Computed values

Crystal & Case & Functional & Remark & Vibrational frequency in the harmonic approximation [cm⁻¹] \\
\hline
α-cristobalite SiO$_{2}$(101) slab bearing 4.9 single silanols (≡Si-OH) per square nanometer of surface & band of the bend of OH bonded to Ge (the higher in wavenumber of 2 such; one mode per cell) at the reacting site after the step Ge-O-H* + HfCl4 → Ge-O-HfCl3* + HCl (earlier: GeCl4 binds at O-H and loses Cl as HCl, then H2O replaces the grafted group's Cl with OH, releasing HCl (three times)), 1.6 nm² per periodic cell & GGA-PBEsol & such values missed their lab check in r2SCAN+rVV10; the product may have lower forms & 1296 \\